With MACE-MPA-0 (machine-learned potential), we obtain for FeMn₃Si₄ [R3] (-1% uniaxial deformation along [0001]) an energy relative to the unstrained structure of 1.068 meV per atom and an applied uniaxial stress (σ > 0 for tension) of -2.945 GPa. Calculations on In2O3 [Pnma] with DFT (PBE) yield an E_f of -1.30 eV per atom. Experiment gives In2O3 (Ia-3) a formation enthalpy of -1.919 eV/atom (298 K).